Computed values

Q: What does r2SCAN give for MgInVS4 (Imma)?
A: The electron effective mass me* along the a direction is 1.2 m_e, the c-axis electron effective mass is 1.9 m_e and the electron effective mass along [010] is 3.6 m_e.